Computed values

Li6TiSi2O9 [Cmc21], wavelength: 1064 by crystal optics for second-harmonic generation (r²SCAN's bands, shifted to HSE06's gap) → SHG walk-off angle (best PM direction, 1064 nm fundamental) 0.6 °, birefringence value (Δn) at λ = 1064 nm 0.028, min. phase-matched λ2ω 419 nm